Calculated properties

PBEsol + Boltzmann transport with a constant mean free path gives YPtGe2 (space group Immm) (r2SCAN structure, axes a < b < c) (remark: the same calculation in r2SCAN missed its lab check; so anisotropic that a polycrystal's value can lie far from the mean) a Hall carrier density at 295 K from the absolute value of the average Hall coefficient of 2.10 ×10²² cm⁻³ and a Hall mobility at 295 K normalized to a 1 nm mean free path of 1.23 cm²/(V s).